trigonal CaLaNi2Pb2 (space group P-3m1, no. 164) by r²SCAN → E_form -0.37 eV/atom
rhombohedral vanadium ditelluride (VTe2) (space group R3m, no. 160) by r²SCAN+D3(BJ) → density of states N(E) averaged over approximately E_F ± 0.2 eV 0.223 states/eV per atom, average band velocity magnitude at E_F 1.789 10⁵ m/s, spin polarization near the Fermi level 70.27 %, maximum site-projected spin moment 1.193 Bohr magnetons
tetragonal Ti4TaC5 (space group I4/m, no. 87) by PBEsol → volume per atom 10.1 Å³/atom
tetragonal titanium monosulfide (TiS) (space group I41md, no. 109) by PBEsol → incompressibility 160 GPa